Calculated properties

Crystal; Symmetry; System; Method; Remark; Result; measured
HfTiO4; P2/c; (001) surface, 7.6 Å film; r2SCAN+D3(BJ)-ATM; -; conduction band minimum below the vacuum level 3.97 eV; -
Si3Ge; Cc; -; PBEsol; -; "mass density 3.481 g/cm³; mean nearest-neighbor separation 2.363 Å; cell parameter a 9.446 Å; unit-cell parameter b 6.690 Å; unit-cell parameter c 6.687 Å; conventional unit cell angle β 134.9 °"; -
SnPtS2Se2; Pm; -; PBE; doubtful: it includes the strain energy of another functional's geometry; ΔHf -0.35 eV per atom; -
Ga; R-3m; -; r2SCAN; -; "cell parameter a 6.997 Å; unit-cell parameter c 18.38 Å; mass density 5.349 g/cm³; mean nearest-neighbor separation 2.518 Å; shortest interatomic contact 2.409 Å"; Ga (orthorhombic, Cmce): density 5.9037 g/cm³ (302.8 K)